We ran r²SCAN on substitutional Be on the C site in 4H-silicon carbide (4H polytype, charge -1, C1 but nearly C3v symmetry, atom: the defect's Be, with 4 Si as neighbours) and found that its highest single-atom vibrational wavenumber with all other atoms frozen is 816 cm⁻¹, its middle principal Einstein frequency of the atom with the rest of the lattice held fixed is 774 cm⁻¹ and its lowest vibrational wavenumber from the single-atom partial Hessian (all other atoms frozen) is 664 cm⁻¹.

When a complex of substitutional S on the N site and substitutional B on the Al site in wurtzite aluminum nitride (charge -1, Cs symmetry, atom: the defect's B, with 3 N and 2 Al as neighbours) is calculated with PBEsol at r2SCAN's lattice, the highest local vibrational mode (LVM) frequency with only this atom allowed to move (72-site supercell, single-k-point sampling) is 628 cm⁻¹.